Simulation summary

Formula	System	Functional	Remark	Result
A-type lanthanum(III) oxide	Al atom occupying a La lattice site adjacent to a Si atom occupying a La lattice site (Al_La–Si_La), charge -1, atom: O with 1 Si at 1.72 Å and 3 La at 2.54 to 2.80 Å, 1.7 Å from the defect	PBEsol ΔSCF on r2SCAN geometries	such values missed their lab check	O 1s XPS chemical shift vs. the equivalent site in the defect-free crystal 0.53 eV; O 1s binding energy minus its site-averaged value in the defect-free lattice 0.66 eV
amorphous In-Ga-Zn-O (In:Ga:Zn = 1:3:2)	O atom (of a hydroxyl; neighbours Zn at 1.91 Å (which has 4 O), Zn at 2.01 Å (4 O), Zn at 2.09 Å (5 O); H at 0.993 Å; 0.99 Å from the defect) at interstitial H (charge +1; as a hydroxyl; nearest metals Ga at 2.3 Å, Zn at 2.4 Å, Zn at 2.4 Å, Ga at 2.7 Å and Zn at 2.7 Å)	r2SCAN ΔSCF	a learned potential made the glass; without the cell's charged background, about 0.2 eV higher per unit of positive charge	ΔBE(O 1s) relative to the O mean in the defect-free film 0.58 eV
amorphous Ga-Zn mixed oxide with a molar Ga-to-Zn ratio of 5:1	O atom (neighbours Ga at 1.86 Å (which has 4 O), Ga at 1.89 Å (4 O), Ga at 1.98 Å (4 O); 1.81 Å from the defect) at an O vacancy (charge +2; the missing O was bonded to 3 Ga; nearest metals Ga at 1.8 Å, Ga at 2.4 Å, Ga at 2.6 Å, Ga at 2.9 Å and Ga at 3.3 Å)	HSE06 ΔSCF on r2SCAN geometries	not checked against measurements; a learned potential made the glass; includes a lasting rearrangement of the glass; without the cell's charged background, about 0.2 eV higher per unit of positive charge	ΔBE(O 1s) relative to the O mean in the defect-free film 0.66 eV
m-zirconium oxide	Hf atom occupying a Zr lattice site adjacent to an O vacancy defect (Hf_Zr–Vac_O), charge 0, on the O site with 4 Zr at 2.15 to 2.27 Å, atom: O with 1 Hf at 2.11 Å and 3 Zr at 2.15 to 2.32 Å, 2.1 Å from the defect	HSE06 ΔSCF on r2SCAN geometries	such values missed their lab check	O 1s XPS chemical shift vs. the equivalent site in the defect-free crystal 0.00 eV; O 1s binding energy minus its site-averaged value in the defect-free lattice 0.25 eV